Relaxed structures from a DFT study of Si2H6 adsorbed on Ni-terminated δ-Ni2Si(100) (axes b < a < c) precovered with 5.7 Cl per nm²

They can include metastable forms and reference structures, such as a clean host or a free molecule. Learned potentials proposed many of the starting structures, and made any amorphous part.

A slab (Cl6H6Ni48Si26), relaxed in rev-vdW-DF2 with the first 32 atoms held:
86
Lattice="10.2355 0 0 -0.551 10.2207 0 0 0 25" pbc="T T F"
Ni 0.311 1.679 6
Ni 7.85 4.234 6
Ni 5.154 6.789 6
Ni 2.457 9.344 6
Ni 4.737 0.949 6.646
Ni 2.041 3.504 6.646
Ni 9.58 6.059 6.646
Ni 6.883 8.614 6.646
Si 9.008 0.055 6.872
Si 6.311 2.61 6.872
Si 3.615 5.165 6.872
Si 0.918 7.72 6.872
Si 2.542 1.332 7.232
Si -0.155 3.887 7.232
Si 7.384 6.443 7.232
Si 4.687 8.998 7.232
Ni 8.507 2.226 7.459
Ni 5.81 4.782 7.459
Ni 3.114 7.337 7.459
Ni 0.417 9.892 7.459
Ni 6.777 0.401 8.104
Ni 4.081 2.956 8.104
Ni 1.384 5.511 8.104
Ni 8.923 8.067 8.104
Ni 0.762 2.154 8.508
Ni 8.3 4.709 8.508
Ni 5.604 7.264 8.508
Ni 2.907 9.819 8.508
Ni 9.268 0.329 9.154
Ni 6.571 2.884 9.154
Ni 3.874 5.439 9.154
Ni 1.178 7.994 9.154
Si 4.984 1.213 9.308
Si 2.292 3.764 9.309
Si 9.829 6.324 9.302
Si 7.133 8.878 9.3
Si 6.066 5.051 9.74
Si 8.734 2.48 9.787
Si 3.356 7.574 9.786
Si 0.666 10.155 9.768
Ni 0.083 4.139 9.899
Ni 7.629 6.703 9.92
Ni 4.922 9.247 9.899
Ni 2.788 1.593 9.954
Ni 9.346 8.517 10.538
Ni 7.194 0.841 10.558
Ni 4.535 3.44 10.561
Ni 1.805 5.955 10.564
Ni 0.34 1.742 11.017
Ni 2.512 9.364 11.019
Ni 7.838 4.256 11.073
Ni 5.169 6.767 11.09
Ni 9.558 5.994 11.536
Ni 6.816 8.588 11.533
Ni 4.729 0.892 11.556
Ni 1.994 3.503 11.556
Si 0.853 7.667 11.934
Si 8.401 10.205 11.937
Si 6.247 2.573 11.976
Si 3.595 5.098 11.999
Ni 0.38 9.86 12.227
Si 2.569 1.361 12.339
Ni 8.467 2.183 12.328
Si -0.192 3.836 12.273
Si 7.349 6.405 12.265
Si 4.639 8.949 12.275
Ni 3.072 7.29 12.355
Ni 5.811 4.755 12.548
Ni 4.103 2.963 12.914
Ni 8.904 8.049 12.877
Ni 6.789 0.421 13.019
Ni 1.407 5.522 13.022
H 6.249 5.009 14.03
Cl 1.724 0.478 14.21
H 3.85 2.801 14.438
Cl 0.213 4.209 14.445
Cl 5.015 9.358 14.446
Cl 8.16 1.556 14.486
Cl 2.287 7.079 14.479
Cl 7.958 7.05 14.56
Si 4.972 4.098 14.697
H 4.076 5.176 15.209
H 6.037 1.75 16.643
Si 6.093 3.236 16.592
H 7.496 3.732 16.665
H 5.32 3.79 17.745

A slab (Cl6H6Ni48Si26), relaxed in rev-vdW-DF2 with the first 32 atoms held:
86
Lattice="10.2355 0 0 -0.551 10.2207 0 0 0 25" pbc="T T F"
Ni 0.311 1.679 6
Ni 7.85 4.234 6
Ni 5.154 6.789 6
Ni 2.457 9.344 6
Ni 4.737 0.949 6.646
Ni 2.041 3.504 6.646
Ni 9.58 6.059 6.646
Ni 6.883 8.614 6.646
Si 9.008 0.055 6.872
Si 6.311 2.61 6.872
Si 3.615 5.165 6.872
Si 0.918 7.72 6.872
Si 2.542 1.332 7.232
Si -0.155 3.887 7.232
Si 7.384 6.443 7.232
Si 4.687 8.998 7.232
Ni 8.507 2.226 7.459
Ni 5.81 4.782 7.459
Ni 3.114 7.337 7.459
Ni 0.417 9.892 7.459
Ni 6.777 0.401 8.104
Ni 4.081 2.956 8.104
Ni 1.384 5.511 8.104
Ni 8.923 8.067 8.104
Ni 0.762 2.154 8.508
Ni 8.3 4.709 8.508
Ni 5.604 7.264 8.508
Ni 2.907 9.819 8.508
Ni 9.268 0.329 9.154
Ni 6.571 2.884 9.154
Ni 3.874 5.439 9.154
Ni 1.178 7.994 9.154
Si 4.99 1.209 9.285
Si 2.288 3.772 9.288
Si 9.827 6.324 9.295
Si 7.131 8.875 9.288
Si 6.061 5.047 9.743
Si 8.738 2.49 9.782
Si 3.366 7.576 9.785
Si 0.672 10.16 9.764
Ni 2.795 1.602 9.902
Ni 0.079 4.149 9.903
Ni 7.627 6.702 9.921
Ni 4.929 9.241 9.904
Ni 7.19 0.845 10.545
Ni 4.521 3.43 10.554
Ni 1.815 5.953 10.561
Ni 9.358 8.529 10.551
Ni 0.327 1.698 11.042
Ni 2.467 9.345 11.048
Ni 7.845 4.278 11.077
Ni 5.187 6.762 11.112
Ni 4.727 0.868 11.517
Ni 1.971 3.507 11.52
Ni 9.544 6.055 11.54
Ni 6.872 8.583 11.532
Si 8.98 0.019 11.883
Si 0.881 7.695 11.893
Si 6.225 2.548 11.95
Si 3.581 5.076 12.002
Si 2.527 1.318 12.202
Ni 8.455 2.194 12.317
Si 10.021 3.865 12.26
Si 7.339 6.401 12.29
Si 4.666 8.925 12.262
Ni 3.08 7.278 12.366
Ni 0.415 9.897 12.425
Ni 5.784 4.703 12.523
Ni 4.039 2.9 12.899
Ni 6.799 0.409 12.996
Ni 1.388 5.535 13.01
Ni 8.98 8.138 13.003
H 6.282 4.738 14.028
H 3.746 2.752 14.413
Cl 0.189 4.225 14.434
Cl 5.048 9.336 14.43
Cl 8.029 1.68 14.473
Cl 7.8 6.908 14.461
Cl 2.385 6.975 14.495
Cl -0.101 9.462 14.531
Si 4.947 3.989 14.695
H 4.121 5.129 15.188
H 5.915 1.542 16.584
Si 5.911 3.029 16.626
H 7.276 3.574 16.877
H 5.002 3.477 17.727

A slab (Cl6H6Ni48Si26), relaxed in rev-vdW-DF2 with the first 32 atoms held:
86
Lattice="10.2355 0 0 -0.551 10.2207 0 0 0 25" pbc="T T F"
Ni 0.311 1.679 6
Ni 7.85 4.234 6
Ni 5.154 6.789 6
Ni 2.457 9.344 6
Ni 4.737 0.949 6.646
Ni 2.041 3.504 6.646
Ni 9.58 6.059 6.646
Ni 6.883 8.614 6.646
Si 9.008 0.055 6.872
Si 6.311 2.61 6.872
Si 3.615 5.165 6.872
Si 0.918 7.72 6.872
Si 2.542 1.332 7.232
Si -0.155 3.887 7.232
Si 7.384 6.443 7.232
Si 4.687 8.998 7.232
Ni 8.507 2.226 7.459
Ni 5.81 4.782 7.459
Ni 3.114 7.337 7.459
Ni 0.417 9.892 7.459
Ni 6.777 0.401 8.104
Ni 4.081 2.956 8.104
Ni 1.384 5.511 8.104
Ni 8.923 8.067 8.104
Ni 0.762 2.154 8.508
Ni 8.3 4.709 8.508
Ni 5.604 7.264 8.508
Ni 2.907 9.819 8.508
Ni 9.268 0.329 9.154
Ni 6.571 2.884 9.154
Ni 3.874 5.439 9.154
Ni 1.178 7.994 9.154
Si 4.991 1.214 9.296
Si 2.291 3.767 9.281
Si 9.831 6.326 9.294
Si 7.138 8.883 9.299
Si 8.754 2.487 9.757
Si 6.056 5.038 9.772
Si 3.356 7.596 9.773
Si 0.665 10.154 9.754
Ni 2.785 1.588 9.9
Ni 0.089 4.143 9.898
Ni 7.636 6.707 9.887
Ni 4.938 9.263 9.887
Ni 4.513 3.384 10.548
Ni 1.788 5.965 10.548
Ni 7.223 0.868 10.598
Ni 9.365 8.539 10.598
Ni 0.329 1.694 11.069
Ni 7.881 4.263 11.054
Ni 5.182 6.821 11.058
Ni 2.479 9.379 11.057
Ni 4.741 0.913 11.544
Ni 2.026 3.482 11.524
Ni 9.548 6.059 11.542
Ni 6.861 8.593 11.545
Si 8.967 0.012 11.929
Si 3.571 5.12 11.88
Si 6.272 2.554 11.961
Si 0.863 7.68 11.957
Si 2.541 1.319 12.246
Si -0.159 3.885 12.241
Si 7.323 6.392 12.208
Si 4.641 8.931 12.209
Ni 5.756 4.738 12.336
Ni 3.071 7.282 12.336
Ni 8.483 2.226 12.412
Ni 0.412 9.868 12.423
Ni 4.111 2.983 13.001
Ni 1.416 5.538 13.001
Ni 6.812 0.383 13.086
Ni 8.902 8.094 13.083
H 8.347 2.868 13.805
H 1.052 9.74 13.816
Cl 7.724 6.603 14.386
Cl 4.891 9.286 14.388
Cl 2.916 1.783 14.477
Cl 0.32 4.245 14.474
Cl 5.362 4.198 14.51
Cl 2.504 6.904 14.507
Si 8.649 1.421 14.602
Si -0.426 10.006 14.596
H 7.281 0.684 14.696
H 9.072 8.641 14.691
H 8.6 2.182 15.893
H 0.328 9.979 15.891

A slab (Cl6H6Ni48Si26), relaxed in rev-vdW-DF2 with the first 32 atoms held:
86
Lattice="10.2355 0 0 -0.551 10.2207 0 0 0 25" pbc="T T F"
Ni 0.311 1.679 6
Ni 7.85 4.234 6
Ni 5.154 6.789 6
Ni 2.457 9.344 6
Ni 4.737 0.949 6.646
Ni 2.041 3.504 6.646
Ni 9.58 6.059 6.646
Ni 6.883 8.614 6.646
Si 9.008 0.055 6.872
Si 6.311 2.61 6.872
Si 3.615 5.165 6.872
Si 0.918 7.72 6.872
Si 2.542 1.332 7.232
Si -0.155 3.887 7.232
Si 7.384 6.443 7.232
Si 4.687 8.998 7.232
Ni 8.507 2.226 7.459
Ni 5.81 4.782 7.459
Ni 3.114 7.337 7.459
Ni 0.417 9.892 7.459
Ni 6.777 0.401 8.104
Ni 4.081 2.956 8.104
Ni 1.384 5.511 8.104
Ni 8.923 8.067 8.104
Ni 0.762 2.154 8.508
Ni 8.3 4.709 8.508
Ni 5.604 7.264 8.508
Ni 2.907 9.819 8.508
Ni 9.268 0.329 9.154
Ni 6.571 2.884 9.154
Ni 3.874 5.439 9.154
Ni 1.178 7.994 9.154
Si 5.005 1.217 9.3
Si 2.287 3.77 9.274
Si 7.132 8.882 9.334
Si 9.817 6.319 9.366
Si 3.362 7.591 9.727
Si 0.676 10.153 9.736
Si 8.734 2.482 9.78
Si 6.057 5.04 9.773
Ni 2.801 1.595 9.872
Ni 0.085 4.14 9.926
Ni 4.936 9.264 9.908
Ni 7.622 6.71 9.97
Ni 7.19 0.866 10.611
Ni 4.558 3.361 10.584
Ni 1.806 5.965 10.582
Ni 9.354 8.556 10.605
Ni 0.363 1.682 11.025
Ni 7.943 4.332 11.021
Ni 5.17 6.894 11.017
Ni 2.509 9.344 11.034
Ni 4.761 0.919 11.548
Ni 2.018 3.462 11.503
Ni 6.84 8.647 11.605
Ni 9.604 6.083 11.679
Si 3.621 5.108 11.821
Si 0.911 7.75 11.805
Si 9.025 0.065 11.918
Si 2.552 1.292 12.141
Si 6.226 2.567 12.166
Ni 5.807 4.787 12.198
Si 4.581 8.935 12.246
Ni 8.442 2.199 12.25
Si -0.188 3.885 12.286
Si 7.432 6.516 12.348
Ni 3.044 7.221 12.396
Ni 0.454 9.893 12.502
Ni 3.962 2.919 13.013
Ni 6.736 0.377 13.128
Ni 1.496 5.263 13.069
Ni 8.873 8.227 13.097
H 3.579 7.126 13.837
H 1.543 0.041 13.93
Cl 9.288 3.035 14.222
Cl 6.504 5.729 14.208
H 0.835 5.891 14.38
H 9.436 7.514 14.391
Cl 4.496 9.456 14.417
Cl 5.753 2.387 14.496
Cl 2.576 3.767 14.548
Si 2.015 7.035 14.517
Si 0.391 8.734 14.533
Cl 7.671 9.665 14.587
H 2.634 6.707 15.839
H 0.066 9.297 15.877

A slab (Cl6H6Ni48Si26), relaxed in rev-vdW-DF2 with the first 32 atoms held:
86
Lattice="10.2355 0 0 -0.551 10.2207 0 0 0 25" pbc="T T F"
Ni 0.311 1.679 6
Ni 7.85 4.234 6
Ni 5.154 6.789 6
Ni 2.457 9.344 6
Ni 4.737 0.949 6.646
Ni 2.041 3.504 6.646
Ni 9.58 6.059 6.646
Ni 6.883 8.614 6.646
Si 9.008 0.055 6.872
Si 6.311 2.61 6.872
Si 3.615 5.165 6.872
Si 0.918 7.72 6.872
Si 2.542 1.332 7.232
Si -0.155 3.887 7.232
Si 7.384 6.443 7.232
Si 4.687 8.998 7.232
Ni 8.507 2.226 7.459
Ni 5.81 4.782 7.459
Ni 3.114 7.337 7.459
Ni 0.417 9.892 7.459
Ni 6.777 0.401 8.104
Ni 4.081 2.956 8.104
Ni 1.384 5.511 8.104
Ni 8.923 8.067 8.104
Ni 0.762 2.154 8.508
Ni 8.3 4.709 8.508
Ni 5.604 7.264 8.508
Ni 2.907 9.819 8.508
Ni 9.268 0.329 9.154
Ni 6.571 2.884 9.154
Ni 3.874 5.439 9.154
Ni 1.178 7.994 9.154
Si 4.99 1.215 9.295
Si 2.292 3.767 9.29
Si 9.827 6.325 9.288
Si 7.136 8.88 9.295
Si 6.066 5.046 9.727
Si 8.738 2.489 9.776
Si 3.364 7.582 9.788
Si 0.666 10.159 9.76
Ni 2.798 1.601 9.907
Ni 0.074 4.144 9.895
Ni 7.625 6.698 9.92
Ni 4.937 9.248 9.888
Ni 1.809 5.936 10.546
Ni 9.341 8.521 10.546
Ni 7.199 0.867 10.583
Ni 4.551 3.436 10.569
Ni 0.337 1.701 11.052
Ni 7.82 4.269 11.099
Ni 5.193 6.741 11.098
Ni 2.47 9.368 11.058
Ni 4.742 0.887 11.528
Ni 1.994 3.487 11.52
Ni 9.54 6.048 11.533
Ni 6.842 8.574 11.537
Si 8.946 0.003 11.917
Si 0.868 7.682 11.884
Si 6.245 2.552 12.003
Si 3.584 5.08 11.968
Si 2.493 1.271 12.234
Si -0.18 3.892 12.239
Si 4.621 8.913 12.214
Si 7.332 6.397 12.293
Ni 3.057 7.272 12.326
Ni 8.498 2.204 12.357
Ni 0.37 9.854 12.372
Ni 5.772 4.708 12.567
Ni 4.033 2.909 12.894
Ni 1.394 5.559 12.998
Ni 8.943 8.115 12.998
Ni 6.796 0.385 13.065
H 8.94 2.419 13.891
H 5.437 5.241 13.964
H 7.7 0.315 14.337
Cl 2.861 1.783 14.425
Cl 4.775 9.374 14.38
Cl 0.169 4.382 14.458
Cl 2.702 6.71 14.501
Cl 7.754 6.939 14.467
Cl -0.102 9.408 14.519
Si 7.56 1.978 14.578
Si 6.04 3.825 14.777
H 4.851 3.419 15.582
H 6.862 4.699 15.68
H 8.185 1.769 15.929

A slab (Cl6H6Ni48Si26), relaxed in rev-vdW-DF2 with the first 32 atoms held:
86
Lattice="10.2355 0 0 -0.551 10.2207 0 0 0 25" pbc="T T F"
Ni 0.311 1.679 6
Ni 7.85 4.234 6
Ni 5.154 6.789 6
Ni 2.457 9.344 6
Ni 4.737 0.949 6.646
Ni 2.041 3.504 6.646
Ni 9.58 6.059 6.646
Ni 6.883 8.614 6.646
Si 9.008 0.055 6.872
Si 6.311 2.61 6.872
Si 3.615 5.165 6.872
Si 0.918 7.72 6.872
Si 2.542 1.332 7.232
Si -0.155 3.887 7.232
Si 7.384 6.443 7.232
Si 4.687 8.998 7.232
Ni 8.507 2.226 7.459
Ni 5.81 4.782 7.459
Ni 3.114 7.337 7.459
Ni 0.417 9.892 7.459
Ni 6.777 0.401 8.104
Ni 4.081 2.956 8.104
Ni 1.384 5.511 8.104
Ni 8.923 8.067 8.104
Ni 0.762 2.154 8.508
Ni 8.3 4.709 8.508
Ni 5.604 7.264 8.508
Ni 2.907 9.819 8.508
Ni 9.268 0.329 9.154
Ni 6.571 2.884 9.154
Ni 3.874 5.439 9.154
Ni 1.178 7.994 9.154
Si 4.99 1.209 9.295
Si 2.29 3.767 9.297
Si 9.826 6.326 9.292
Si 7.133 8.878 9.292
Si 8.75 2.497 9.773
Si 6.055 5.051 9.765
Si 3.371 7.595 9.766
Si 0.673 10.15 9.776
Ni 2.79 1.587 9.901
Ni 0.086 4.149 9.901
Ni 7.628 6.706 9.914
Ni 4.937 9.256 9.914
Ni 4.516 3.404 10.524
Ni 1.808 5.969 10.522
Ni 7.228 0.864 10.571
Ni 9.359 8.54 10.57
Ni 0.305 1.677 11.042
Ni 7.843 4.257 11.074
Ni 5.181 6.814 11.102
Ni 2.483 9.342 11.074
Ni 4.746 0.893 11.539
Ni 1.995 3.454 11.537
Ni 9.524 6.062 11.536
Ni 6.878 8.608 11.537
Si 8.985 0.032 11.937
Si 6.272 2.56 11.925
Si 3.545 5.091 11.912
Si 0.871 7.676 11.923
Si 2.556 1.309 12.223
Si -0.177 3.898 12.223
Si 7.33 6.414 12.278
Si 4.667 8.941 12.278
Ni 8.499 2.23 12.447
Ni 5.75 4.732 12.39
Ni 3.07 7.275 12.382
Ni 0.421 9.883 12.434
Ni 4.061 2.922 12.926
Ni 1.351 5.492 12.923
Ni 6.822 0.436 13.027
Ni 8.958 8.101 13.023
Cl 7.727 6.802 14.439
Cl 5.063 9.338 14.437
Cl 5.144 4.058 14.499
Cl 2.441 6.632 14.491
Cl -0.132 9.402 14.539
Cl 8.006 1.701 14.554
H 2.386 9.849 16.288
H 0.149 6.825 16.702
H 3.551 7.995 17.329
Si 2.421 8.961 17.489
Si 0.392 7.82 17.788
H 9.488 8.785 17.817
H 2.695 9.808 18.689
H 0.427 7.093 19.093

A slab (Cl6H6Ni48Si26), relaxed in rev-vdW-DF2 with the first 32 atoms held:
86
Lattice="10.2355 0 0 -0.551 10.2207 0 0 0 27.5" pbc="T T F"
Ni 0.311 1.679 6
Ni 7.85 4.234 6
Ni 5.154 6.789 6
Ni 2.457 9.344 6
Ni 4.737 0.949 6.646
Ni 2.041 3.504 6.646
Ni 9.58 6.059 6.646
Ni 6.883 8.614 6.646
Si 9.008 0.055 6.872
Si 6.311 2.61 6.872
Si 3.615 5.165 6.872
Si 0.918 7.72 6.872
Si 2.542 1.332 7.232
Si -0.155 3.887 7.232
Si 7.384 6.443 7.232
Si 4.687 8.998 7.232
Ni 8.507 2.226 7.459
Ni 5.81 4.782 7.459
Ni 3.114 7.337 7.459
Ni 0.417 9.892 7.459
Ni 6.777 0.401 8.104
Ni 4.081 2.956 8.104
Ni 1.384 5.511 8.104
Ni 8.923 8.067 8.104
Ni 0.762 2.154 8.508
Ni 8.3 4.709 8.508
Ni 5.604 7.264 8.508
Ni 2.907 9.819 8.508
Ni 9.268 0.329 9.154
Ni 6.571 2.884 9.154
Ni 3.874 5.439 9.154
Ni 1.178 7.994 9.154
Si 4.987 1.212 9.296
Si 2.288 3.771 9.294
Si 9.83 6.324 9.293
Si 7.136 8.875 9.294
Si 8.749 2.495 9.766
Si 6.066 5.038 9.766
Si 3.369 7.594 9.775
Si 0.66 10.161 9.774
Ni 2.783 1.593 9.902
Ni 0.088 4.15 9.914
Ni 7.634 6.7 9.914
Ni 4.935 9.252 9.901
Ni 7.211 0.848 10.528
Ni 4.505 3.413 10.525
Ni 1.819 5.986 10.575
Ni 9.373 8.528 10.576
Ni 2.447 9.334 11.046
Ni 0.301 1.697 11.075
Ni 7.872 4.256 11.103
Ni 5.175 6.781 11.074
Ni 4.686 0.893 11.536
Ni 1.981 3.503 11.538
Ni 9.571 6.049 11.539
Ni 6.886 8.555 11.538
Si 8.961 -0.001 11.931
Si 6.235 2.528 11.918
Si 3.562 5.114 11.928
Si 0.889 7.69 11.951
Si 2.514 1.336 12.223
Si 4.693 8.969 12.223
Si 10.022 3.855 12.279
Si 7.357 6.383 12.279
Ni 8.44 2.172 12.392
Ni 5.76 4.714 12.387
Ni 3.113 7.321 12.447
Ni 0.403 9.891 12.451
Ni 6.751 0.363 12.934
Ni 4.046 2.929 12.931
Ni 1.413 5.547 13.033
Ni 8.958 8.1 13.034
Cl 0.178 4.245 14.442
Cl 7.725 6.795 14.443
Cl 7.836 1.493 14.513
Cl 5.112 4.084 14.504
Cl 2.607 6.809 14.559
Cl -0.078 9.356 14.564
H 4.74 9.127 15.832
H 4.398 1.142 16.05
Si 4.074 10.077 16.781
H 2.747 9.509 17.166
H 7.34 0.637 18.252
Si 5.975 0.199 18.669
H 5.547 9.153 19.452
H 5.38 1.246 19.551

A slab (Cl6H6Ni48Si26), relaxed in rev-vdW-DF2 with the first 32 atoms held:
86
Lattice="10.2355 0 0 -0.551 10.2207 0 0 0 27.5" pbc="T T F"
Ni 0.311 1.679 6
Ni 7.85 4.234 6
Ni 5.154 6.789 6
Ni 2.457 9.344 6
Ni 4.737 0.949 6.646
Ni 2.041 3.504 6.646
Ni 9.58 6.059 6.646
Ni 6.883 8.614 6.646
Si 9.008 0.055 6.872
Si 6.311 2.61 6.872
Si 3.615 5.165 6.872
Si 0.918 7.72 6.872
Si 2.542 1.332 7.232
Si -0.155 3.887 7.232
Si 7.384 6.443 7.232
Si 4.687 8.998 7.232
Ni 8.507 2.226 7.459
Ni 5.81 4.782 7.459
Ni 3.114 7.337 7.459
Ni 0.417 9.892 7.459
Ni 6.777 0.401 8.104
Ni 4.081 2.956 8.104
Ni 1.384 5.511 8.104
Ni 8.923 8.067 8.104
Ni 0.762 2.154 8.508
Ni 8.3 4.709 8.508
Ni 5.604 7.264 8.508
Ni 2.907 9.819 8.508
Ni 9.268 0.329 9.154
Ni 6.571 2.884 9.154
Ni 3.874 5.439 9.154
Ni 1.178 7.994 9.154
Si 4.997 1.21 9.301
Si 2.293 3.779 9.319
Si 9.826 6.329 9.318
Si 7.135 8.88 9.395
Si 8.738 2.463 9.781
Si 6.04 5.026 9.775
Si 3.356 7.585 9.77
Si 0.64 10.145 9.778
Ni 2.782 1.594 9.883
Ni 0.087 4.141 9.903
Ni 7.62 6.683 9.948
Ni 4.925 9.257 9.95
Ni 7.265 0.8 10.601
Ni 4.477 3.416 10.602
Ni 1.817 5.96 10.591
Ni 9.293 8.516 10.562
Ni 0.361 1.777 11.014
Ni 7.917 4.283 11.005
Ni 5.227 6.855 10.995
Ni 2.514 9.4 11.028
Ni 4.695 0.951 11.526
Ni 2.018 3.506 11.575
Ni 9.581 6.011 11.561
Ni 6.865 8.582 11.695
Si 6.293 2.582 11.89
Si 0.907 7.719 11.919
Si 3.569 5.115 12.026
Si 2.499 1.309 12.184
Ni 5.769 4.741 12.25
Ni 3.099 7.295 12.243
Ni 0.367 9.903 12.184
Ni 8.479 2.16 12.289
Si -0.173 3.881 12.27
Si 7.407 6.463 12.33
Si 4.713 8.998 12.323
Si 8.356 10.156 12.311
Ni 6.65 0.492 13.012
Ni 9.055 7.987 12.996
Ni 4.016 2.842 13.077
Ni 1.338 5.521 13.067
Cl 9.329 3.096 14.228
Cl 6.603 5.57 14.213
Cl 3.845 8.183 14.224
Cl 5.359 1.564 14.534
Cl 2.729 4.232 14.49
Cl -0.016 6.792 14.544
H 8.484 9.921 15.679
H 1.795 1.564 16.521
H 1.732 9.411 16.672
Si 8.879 10.054 17.122
Si 1.488 0.306 17.27
H 8.614 0.93 17.724
H 8.547 8.77 17.809
H 1.895 0.482 18.696

A slab (Cl6Ni48Si24), relaxed in rev-vdW-DF2 with the first 32 atoms held:
78
Lattice="10.2355 0 0 -0.551 10.2207 0 0 0 25" pbc="T T F"
Ni 0.311 1.679 6
Ni 7.85 4.234 6
Ni 5.154 6.789 6
Ni 2.457 9.344 6
Ni 4.737 0.949 6.646
Ni 2.041 3.504 6.646
Ni 9.58 6.059 6.646
Ni 6.883 8.614 6.646
Si 9.008 0.055 6.872
Si 6.311 2.61 6.872
Si 3.615 5.165 6.872
Si 0.918 7.72 6.872
Si 2.542 1.332 7.232
Si -0.155 3.887 7.232
Si 7.384 6.443 7.232
Si 4.687 8.998 7.232
Ni 8.507 2.226 7.459
Ni 5.81 4.782 7.459
Ni 3.114 7.337 7.459
Ni 0.417 9.892 7.459
Ni 6.777 0.401 8.104
Ni 4.081 2.956 8.104
Ni 1.384 5.511 8.104
Ni 8.923 8.067 8.104
Ni 0.762 2.154 8.508
Ni 8.3 4.709 8.508
Ni 5.604 7.264 8.508
Ni 2.907 9.819 8.508
Ni 9.268 0.329 9.154
Ni 6.571 2.884 9.154
Ni 3.874 5.439 9.154
Ni 1.178 7.994 9.154
Si 4.985 1.215 9.317
Si 2.293 3.765 9.317
Si 9.834 6.323 9.299
Si 7.133 8.882 9.299
Si 8.737 2.477 9.784
Si 6.058 5.042 9.764
Si 3.352 7.58 9.784
Si 0.657 10.145 9.776
Ni 2.774 1.577 9.937
Ni 0.087 4.141 9.899
Ni 7.632 6.705 9.908
Ni 4.927 9.253 9.9
Ni 4.486 3.384 10.494
Ni 7.192 0.869 10.581
Ni 1.829 5.951 10.581
Ni 9.353 8.52 10.553
Ni 0.331 1.729 11.026
Ni 2.506 9.366 11.027
Ni 7.914 4.248 11.078
Ni 5.165 6.854 11.077
Ni 9.575 6.017 11.531
Ni 6.841 8.608 11.531
Ni 4.734 0.887 11.567
Ni 1.978 3.497 11.567
Si 0.858 7.671 11.968
Si 8.411 10.213 11.967
Si 6.252 2.559 12.055
Si 3.568 5.103 12.054
Ni 5.785 4.755 12.161
Si 7.348 6.404 12.242
Si 2.563 1.355 12.317
Si -0.19 3.847 12.28
Si 4.649 8.96 12.28
Ni 0.386 9.859 12.268
Ni 8.481 2.178 12.383
Ni 3.067 7.309 12.383
Ni 4.093 2.969 12.812
Ni 8.905 8.048 12.905
Ni 6.809 0.413 13.05
Ni 1.394 5.545 13.05
Cl 1.766 0.512 14.236
Cl 7.791 6.873 14.435
Cl 8.097 1.599 14.542
Cl 0.156 4.256 14.452
Cl 2.52 6.884 14.544
Cl 5.036 9.329 14.453
